Simulation summary

At the r2SCAN level, the (010) surface of YHf5N6 (C2/m) (14.5 Å film) shows a work function φ of 3.6 eV.
According to LDA, a neutral Zr vacancy (5-fold site) in Zr5Sb3 (P63/mcm) (32-atom cell) has an electronic DOS in a window of about ±0.4 eV centered on the Fermi energy of 0.759 states/eV per atom.